DFT results

Q: What does r2SCAN+rVV10 give for the reaction Ru(tmm)(CO)3 → Ru(tmm)(CO)2* + CO* (Ru(tmm)(CO)3 = tricarbonyl(trimethylenemethane)ruthenium) at a full inhibitor layer of 1,3-diisopropylimidazol-2-ylidene (bound by IiPr → C9H15N2* + ½ H2; 1.9 per nm²), less one molecule per cell, on bare Ru(0001) slab (1.57 nm² supercell) (remark: not checked against measurements)?
A: The ΔE_rxn (separated reactants → adsorbed products) is -4.20 eV.

Task: estimate the rev-vdW-DF2//r2SCAN+rVV10 result for the reaction [C4H9S]* + MoCl5 → Cl* + [C4H9S]MoCl4 at a full inhibitor layer of butanethiol (bound by BuSH → C4H9S* + ½ H2; 6.1 per nm²) on bare Co(0001) slab (1.47 nm² supercell) (remark: not checked against measurements).
Answer: ΔE_rxn (separated reactants → adsorbed products) -0.13 eV

Task: estimate the optB88-vdW//r2SCAN+rVV10 result for the reaction O-H* + MoO2(acac)2 → O-MoO2(acac)* + Hacac (MoO2(acac)2 = bis(acetylacetonato)dioxomolybdenum) at a full inhibitor layer of acetylacetone (enol) (bound by Hacac + OH* → C5H7O2* + H2O; 3.6 per nm²), less one molecule per cell, on amorphous Al₂O₃ with 7.2 OH/nm² (1.11 nm² supercell) (remark: not checked against measurements; one patch of a glass that a learned potential made; the inhibitors move aside, over an unknown barrier; the slab has a lower form).
Answer: ΔE_rxn (separated reactants → adsorbed products) -0.67 eV and ΔE_rxn (separated reactants → separated products) -0.10 eV

Q: What does r2SCAN+rVV10 give for the reaction O-H* + Ru(EtCp)2 → O-Ru(EtCp)* + EtCpH (Ru(EtCp)2 = bis(ethylcyclopentadienyl)ruthenium) on aminated monoclinic HfO₂(001) with 3.8 × 10¹⁴ cm⁻² bridging NH₂ and 3.8 × 10¹⁴ cm⁻² bridging OH (1.06 nm² supercell) (remark: not checked against measurements; the slab has a lower form)?
A: The ΔE_rxn (separated reactants → adsorbed products) is 0.56 eV, the ΔE_rxn (separated reactants → separated products) is 1.53 eV and the energy required to desorb the gaseous product is 0.97 eV.

Task: estimate the optB88-vdW//r2SCAN+rVV10 result for the reaction [C2H5S]* + Ru(tmm)(CO)3 → [C2H5S]Ru(tmm)(CO)2* + CO (Ru(tmm)(CO)3 = tricarbonyl(trimethylenemethane)ruthenium) at a full inhibitor layer of diethyl disulfide (bound by Et2S2 → 2 C2H5S*; 2.8 per nm²), less one molecule per cell, on bare TiN(100) surface (1.78 nm² supercell) (remark: not checked against measurements; other bonds change too).
Answer: ΔE_rxn (separated reactants → adsorbed products) 0.01 eV and ΔE_rxn (separated reactants → separated products) 0.03 eV

Task: estimate the optB88-vdW//r2SCAN+rVV10 result for the reaction Ru(tmm)(CO)3 → Ru(tmm)(CO)2* + CO* (Ru(tmm)(CO)3 = tricarbonyl(trimethylenemethane)ruthenium) at a full inhibitor layer of aniline (bound by aniline → C6H6N* + ½ H2; 3.4 per nm²), less one molecule per cell, on uncovered WC(0001) terminated by W (0.88 nm² supercell) (remark: not checked against measurements; the layer has a lower form).
Answer: ΔE_rxn (separated reactants → adsorbed products) -2.03 eV

Task: estimate the HSE06-D3(BJ)//r2SCAN+rVV10 result for the reaction O-H* + MoO2Cl2 → O-MoO2Cl* + HCl at a full inhibitor layer of trimethoxy(propyl)silane (bound by Si(nPr)(OMe)3 + H* → SiC5H13O2* + CH4O; 2.0 per nm²) on amorphous WO₃ with 4.1 OH/nm² (model of the native oxide on W) (1.46 nm² supercell) (remark: not checked against measurements; a product has no bond to the surface, and might desorb; a surface atom is drawn up, over an unknown barrier; one patch of a glass that a learned potential made).
Answer: ΔE_rxn (separated reactants → adsorbed products) -0.01 eV

Task: estimate the HSE06-D3(BJ)//r2SCAN+rVV10 result for the reaction Co(CO)2* + H2 → Co(CO)(H2)* + CO (with the co-reactant's H-H bond parted) on methylated amorphous SiO2 (a model of SiOCH), with 2.8 Si-CH3 and 1.4 OH per nm², carrying the product of O-H* + CoCp(CO)2 → O-Co(CO)2* + CpH (1.45 nm² supercell) (remark: not checked against measurements; a structure isn't fully relaxed; one patch of a glass that a learned potential made; the slab may have a lower form).
Answer: ΔE_rxn (separated reactants → separated products) 1.21 eV

Task: estimate the r2SCAN+rVV10 result for the reaction [C4H9O3P]H* + MoO2Cl2 → [C4H9O3P]MoOCl2(OH)* at a full inhibitor layer of butylphosphonic acid (bound by BuPO3H2 → PC4H10O3* + H*; 2.8 per nm²) on wurtzite CoO(0001) with 5.7 bridging OH per nm² (a model of cobalt's native oxide) (1.40 nm² cell) (remark: not checked against measurements; a chelated product may be lower; its electronic state is in doubt).
Answer: ΔE_rxn (separated reactants → adsorbed products) -1.12 eV

Q: What does r2SCAN+rVV10 give for the reaction [C5H14NSi]* + MoO2Cl2 → Cl* + [C5H14NSi]MoO2Cl* at a full inhibitor layer of (dimethylamino)trimethylsilane (bound by SiMe3(NMe2) → SiC5H14N* + ½ H2; 1.9 per nm²) on bare Ir(111) slab (1.59 nm² supercell) (remark: not checked against measurements)?
A: The ΔE_rxn (separated reactants → adsorbed products) is -0.18 eV.

Q: What does HSE06-D3(BJ)//r2SCAN+rVV10 give for the reaction Mo(C6H6)* + H2 → Mo(H2)* + C6H6 (with the co-reactant's H-H bond parted) on a-TiO₂ surface (4.1 OH·nm⁻²) after conversion of Mo(C₆H₆)₂ to Mo(C₆H₆)* with C₆H₆ evolution (1.46 nm² supercell) (remark: not checked against measurements; one patch of a glass that a learned potential made; the precursor's own reaction is doubtful)?
A: The ΔE_rxn (separated reactants → separated products) is 1.45 eV.

Task: estimate the r2SCAN+rVV10 result for the reaction O-H* + Hf(NEtMe)4 → O-Hf(NEtMe)3* + HNEtMe (Hf(NEtMe)4 = tetrakis(ethylmethylamido)hafnium) on OH-terminated 4H-SiC(0001) (one OH per surface Si atom) (1.80 nm² supercell) (remark: not checked against measurements; on the hexagonally stacked one of this polytype's two terraces; the gaseous product is hardly bound there).
Answer: ΔE_rxn (separated reactants → adsorbed products) -1.51 eV

Task: estimate the r2SCAN+rVV10 result for the reaction Mo(CO)6 → Mo(CO)5* + CO* at a full inhibitor layer of aniline (bound by aniline → C6H6N* + ½ H2; 2.7 per nm²) on bare W(110) slab (1.48 nm² supercell) (remark: not checked against measurements).
Answer: ΔE_rxn (separated reactants → adsorbed products) -2.01 eV

Task: estimate the optB88-vdW//r2SCAN+rVV10 result for the reaction O-H* + MoCp2H2 → O-MoH(C5H5)2* + H2 (MoCp2H2 = bis(cyclopentadienyl)dihydridomolybdenum) on amorphous Ta2O5 with 4.7 OH per nm² (1.27 nm² cell) (remark: not checked against measurements; a structure isn't fully relaxed; one patch of a glass that a learned potential made; the slab has a lower form).
Answer: ΔE_rxn (separated reactants → adsorbed products) -1.37 eV, ΔE_rxn (separated reactants → separated products) -1.28 eV and energy required to desorb the gaseous product 0.09 eV

Task: estimate the r2SCAN+rVV10 result for the reaction MoO2Cl2 → MoO2Cl* + Cl* at a full inhibitor layer of butanethiol (bound by BuSH → C4H9S* + ½ H2; 5.0 per nm²), less one molecule per cell, on molybdenum (110) surface with an ordered (2×1) oxygen adlayer in three-fold hollows at half-monolayer coverage (1.82 nm² supercell) (remark: not checked against measurements; the reference layer relaxed to a lower form).
Answer: ΔE_rxn (separated reactants → adsorbed products) -0.39 eV

Q: What does rev-vdW-DF2//r2SCAN+rVV10 give for the reaction MoO2Cl2 → MoO2Cl* + Cl* at a full inhibitor layer of butylphosphonic acid (bound by BuPO3H2 → PC4H10O3* + H*; 3.8 per nm²), less one molecule per cell, on bare C54-phase TiSi₂(001) (1.57 nm² supercell) (remark: not checked against measurements; the slab has a lower form)?
A: The ΔE_rxn (separated reactants → adsorbed products) is -3.20 eV.

Q: What does optB88-vdW//r2SCAN+rVV10 give for the reaction N-H* + Hf(NEtMe)4 → N-Hf(NEtMe)3* + HNEtMe (Hf(NEtMe)4 = tetrakis(ethylmethylamido)hafnium) on Si(100)(2×1) saturated with one NH₂/H pair per dimer (all NH₂ on one side of the row) (1.18 nm² supercell) (remark: not checked against measurements)?
A: The ΔE_rxn (separated reactants → adsorbed products) is -1.50 eV, the ΔE_rxn (separated reactants → separated products) is -0.75 eV and the energy required to desorb the gaseous product is 0.75 eV.

Q: What does rev-vdW-DF2//r2SCAN+rVV10 give for the reaction Ge-H* + MoCl5 → Ge-Cl* + MoHCl4 on Ge(100)-(2×1), with one H on each dimer atom (1.28 nm² cell) (remark: not checked against measurements)?
A: The ΔE_rxn (separated reactants → adsorbed products) is -0.71 eV, the ΔE_rxn (separated reactants → separated products) is -0.03 eV and the energy required to desorb the gaseous product is 0.68 eV.

Task: estimate the r2SCAN+rVV10 result for the reaction Mn(EtCp)2 → C14H17Mn* + H* (by C-H scission; Mn(EtCp)2 = bis(ethylcyclopentadienyl)manganese) on bare Cu(111) slab (0.88 nm² supercell) (remark: not checked against measurements; the gas's spin state is unsure).
Answer: ΔE_rxn (separated reactants → adsorbed products) -1.17 eV

Q: What does HSE06-D3(BJ)//r2SCAN+rVV10 give for the reaction Ru(EtCp)2 → C14H17Ru* + H* (by C-H scission; Ru(EtCp)2 = bis(ethylcyclopentadienyl)ruthenium) at a full inhibitor layer of ethanol (bound by EtOH + OH* → C2H5O* + H2O; 3.4 per nm²) on amorphous MoO3 with 4.1 OH per nm² (a model of molybdenum's native oxide) (1.46 nm² cell) (remark: not checked against measurements; its electronic state is in doubt; may be too low, as electrons probably enter the slab's coarsely sampled conduction band; one patch of a glass that a learned potential made; the reference layer relaxed to a lower form)?
A: The ΔE_rxn (separated reactants → adsorbed products) is -1.30 eV.

Task: estimate the r2SCAN+rVV10 result for the reaction Ge-H* + MoO2Cl2 → Ge-(MoO2Cl2·H)* on Si₀.₅Ge₀.₅(100) surface with each dimer's Si bearing OH and its Ge bearing H, on alternate sides of the dimer row (1.22 nm² supercell) (remark: not checked against measurements; one random arrangement of the alloy).
Answer: ΔE_rxn (separated reactants → adsorbed products) -0.67 eV

Task: estimate the rev-vdW-DF2//r2SCAN+rVV10 result for the reaction MoCl5 → MoCl4* + Cl* at a full inhibitor layer of acetylacetone (enol) (bound by Hacac + OH* → C5H7O2* + H2O; 2.5 per nm²), less one molecule per cell, on disordered RuO2 layer on Ru(0001), with 3.8 OH per nm² (a model of ruthenium's native oxide) (1.57 nm² cell) (remark: not checked against measurements; a structure isn't fully relaxed; its electronic state is in doubt; one patch of a glass that a learned potential made).
Answer: ΔE_rxn (separated reactants → adsorbed products) -2.21 eV

Q: What does r2SCAN+rVV10 give for the reaction Ru(acac)2(CO)2 → C12H13O6Ru* + H* (by C-H scission; Ru(acac)2(CO)2 = bis(acetylacetonato)dicarbonylruthenium) on bare Pt(111) slab (1.67 nm² supercell) (remark: not checked against measurements)?
A: The ΔE_rxn (separated reactants → adsorbed products) is -3.40 eV.